Within optB88-vdW//rev-vdW-DF2, CCHCCHCHCC* dissociation into CHCCHCHCC* and C* on Ru(10$\bar{1}$1) (remark: the same calculation in rev-vdW-DF2 missed its lab check) is found to have an activation barrier from the adsorbed reactant of 1.06 eV.
the reaction Mo(EtCp)* → Mo(cyclo[C(CH2CH2)CHCHCHCH])* + H* on Mo(110) was studied in r2SCAN+rVV10//rev-vdW-DF2 (remark: the same calculation in rev-vdW-DF2 missed its lab check), where its activation barrier from the adsorbed reactant equals 0.74 eV.